DD-PBE0 on HSE06 geometries run on orthorhombic hafnium oxide (space group No. 29), Si_Hf–Vac_O pair, charge +1, spin 1/2, on the O site with 4 Hf at a mean 2.18 Å, about C1 symmetry, nucleus: Hf with 6 O at 2.03 to 2.23 Å, 3.48 Å from the atom with the most spin (remark: hardly checked against measurements for such a metal; the electron may be partly the host's own; the orbital term is left out, and may be large; the isotropic part lacks core polarization) finished: isotropic component of the ¹⁷⁷Hf hyperfine tensor = 105 MHz, ¹⁷⁷Hf anisotropic hyperfine parameter b (A∥ = a + 2b) = 11.5 MHz